Computed values

[PBEsol] titanite-type CaGe₂O₅ (C2/c, monoclinic), at 4 GPa: hole eff. mass (directional harmonic avg.) = 2.556 m0, optical transition energy (median) = 9.728 eV